DFT results

We ran r2SCAN+U on Rb2MnU3O11 [R-3c] and found that its effective hole mass parallel to the ab plane is 3.8 m_0 and its effective hole mass along the crystallographic c axis is 4.7 m_0.

When Pt4B3 [C2/c] is calculated with r²SCAN, the colour parameter L* is 79, the CIE 1976 a* coordinate is 1, the b* is 4 and the colour coordinate C* (CIELAB) is 4.

We ran r²SCAN on BaMg2Pt2 [I4/mmm] and found that its PDOS(EF) of barium 5d orbitals per eV per atom of Ba is 0.42 and its PDOS(EF) of platinum 5d orbitals per eV per atom of Pt is 0.18.

We ran r²SCAN on Pd8InGe2 [C2/m] and found that its unscreened Drude plasma energy is 4.51 eV, its smallest eigenvalue of the unscreened plasma frequency tensor is 4.13 eV, its Q_LSP (−ε′/ε″) at 633 nm is 0.46, its total solar absorptance of an opaque surface is 37 %, its luminous transmittance T_lum for a 10 nm thin film is 32 % and its width of the energy range where the principal components of Re ε differ in sign is 0.00 eV.

We ran r²SCAN on Nb5GaGe2 [I4/mcm] and found that its interband ε2 at 0.5 eV is 77, its interband ε2 at 0.75 eV is 53, its interband ε2 at 1 eV is 38, its interband ε2 at 1.25 eV is 32, its interband ε2 at 1.5 eV is 25 and its interband ε2 at 2 eV is 21.

We ran HSE on CaNi2O4 [P2/c] and found that its calculated band gap Eg is 2.23 eV.

We ran r²SCAN on Y3Ni6Zn5 [Immm] and found that its colour parameter L* is 81, its CIE 1976 a* coordinate is -1, its b* is 4 and its colour coordinate C* (CIELAB) is 4.

When Pd2PtCu4 [Immm] is calculated with r²SCAN, the σ_abs/V for a small spherical nanoparticle in water at λ = 400–700 nm is 19 μm²/μm³ and the σ_abs/V for a small spherical nanoparticle in water at λ = 700–1350 nm is 4.6 μm²/μm³.